Computed values

monoclinic rubidium calcium zinc selenide Rb<sub>2</sub>CaZn<sub>2</sub>Se<sub>4</sub> (C2/m) / BEEF-vdW (remark: doubtful: it includes the strain energy of another functional's geometry) / formation energy: -1.2 eV atom⁻¹
PtNi3Si4 (P21/m), (010) surface, 5.1 Å film / HSE06 / density of states N(E) averaged over approximately E<sub>F</sub> ± 0.2 eV: 0.315 states/eV per atom
orthorhombic lanthanum rhodium gold antimonide La<sub>2</sub>Rh<sub>3</sub>AuSb<sub>4</sub> (C222), zirconium incorporated on the lanthanum sublattice, 1 in 6 / PBEsol / substitution energy E<sub>sub</sub>: 2.6 eV
tetragonal Cs<sub>2</sub>AgAuCl<sub>2</sub>Br<sub>4</sub> (I4/mmm), selenium incorporated on the chlorine sublattice, 1 in 8 / HSE06 (remark: doubtful: the run may have ended in a false, metastable or unconverged electronic or spin state) / calculated largest gap near E<sub>F</sub>: 0.212 eV / calculated electronic gap between occupied and empty levels: 0.000 eV / highest spin magnetic moment among all atomic sites: 0.752 Bohr magnetons
W-Cr compound WCr, (001) slab, about 12 Å thick, with Mo for the outermost W / PBEsol / density of states N(E) averaged over approximately E<sub>F</sub> ± 0.2 eV: 0.930 states/eV per atom
cubic Mg-Ta-Ru-Ir compound MgTaRuIr (F-43m), aluminum incorporated on the magnesium sublattice, 1 in 8 / MS-B86bl (remark: doubtful) / substitution energy E<sub>sub</sub>: -0.9 eV
AsSeCl (P63mc) / rVV10 / atomic volume: 25 Å³/atom
Mg3Cd5S6Se2 (Cm), neutral Mg interstitial, 32-atom cell, from the pure elements / PET-OMAD-S (machine-learned potential) / ΔE<sub>f</sub>: 1.5 eV